DFT results

At the PBE0-D3(BJ) level, gaseous Ge(NEtMe)2 shows a r(Ge-N) between the central atom and the ligand of 1.842 Å, a central Ge atomic charge from intrinsic atomic orbitals of 0.52 e and a Q_Bader of the central Ge of 1.05 e.